Calculated properties

Dy2NiSb4 [P-4m2]; r2SCAN+rVV10; density 8.48 g/cm³; energy above competing phases 21 meV/atom; states at Fermi level 0.40 per eV per atom
Hf₃Ge₂(210) slab [P4/mbm]; r2SCAN; surface energy 2.12 J/m²